Simulation summary

| formula | symmetry | system | method | volume [Å³ per atom] |
|---|---|---|---|---|
| Sn4Ge3Si5 | Cm | at 2 gigapascals | PET-MAD-S 1.6 (machine-learned potential) | 26.0 |
| lithium cobalt manganese oxide Li2CoMn3O8 | R-3m | - | MACE-MPA-0 (machine-learned potential) | 10.2 |
| ScPbAsI2 | P-6m2 | - | optB88-vdW | 41.7 |
| lanthanum yttrium scandium oxide La2YScO6 | P3m1 | - | r²SCAN | 14.3 |